r2SCAN meta-GGA run on HfTiTaPd (#99), tungsten atom occupying a titanium lattice site, 1 out of 8 finished: unit-cell edge length a = 3.250 Å, unit-cell parameter c = 6.672 Å, average distance from the impurity site to the 8 nearest atoms = 2.792 Å, relative change in volume per atom = -0.131 %
vdW-DF2 run on LaNdNi4Ge2Sb2 (#74) finished: net magnetic moment μ = 0.3 Bohr magnetons per atom